DFT results

N vacancy with added O near the interface of Al2O3 on GaN(0001), interface 1 (Al2O3 on Ga-polar GaN(0001)), 1.5 Å into the GaN / HSE06 (remark: one site in one model; the defect moves or rebonds away from this site; includes a wider rearrangement of the stack; not checked against measurements) / passivation reaction energy (negative if exothermic) exchanging atoms with O2 molecules (Fermi level at mid-gap of GaN): -4.01 eV / passivation reaction energy (negative if exothermic) from H2O, releasing H2 (Fermi level at mid-gap of GaN): -1.39 eV
Si4O5N2 on (001) silicon, Si dangling bond (backed by three Si, a model of the Pb1 centre) with added O near the interface, located in Si, interface 2 at a distance of 1.1 Å / r²SCAN (remark: one site in one model; the site was built around H, so may be tight; a lower structure may be missing; the passivant also bonds to other atoms; not checked against measurements) / passivation reaction energy (negative if exothermic) exchanging atoms with O2 molecules (Fermi level at mid-gap of Si): -2.79 eV / passivation reaction energy (negative if exothermic) from H2O, releasing H2 (Fermi level at mid-gap of Si): -0.31 eV
Si dangling bond (backed by three O) with added O near the interface of SiO2 on the polar faces of 4H-SiC, 4.6 Å from interface 1 on the amorphous SiO2 side, Si-face (0001) 4H-SiC/SiO2 interface / HSE06 (remark: one site in one model; the site was built around H, so may be tight; a lower structure may be missing; the passivant also bonds to other atoms; not checked against measurements) / passivation reaction energy (negative if exothermic) exchanging atoms with O2 molecules (Fermi level at mid-gap of 4H-SiC): -2.80 eV / passivation reaction energy (negative if exothermic) from H2O, releasing H2 (Fermi level at mid-gap of 4H-SiC): -0.19 eV